1. R-3m Bi2Te3(0001) on Pnma MgB4(100): r2SCAN+rVV10 with HSE06 band edges valence band offset (film relative to the substrate) -1.90 eV, conduction band offset (film relative to the substrate) -2.32 eV
2. F-43m AlAs(110) on Pnma Sr3SiO(100): r2SCAN+rVV10 with HSE06 band edges valence band offset (film relative to the substrate) -1.56 eV, conduction band offset (film relative to the substrate) -0.259 eV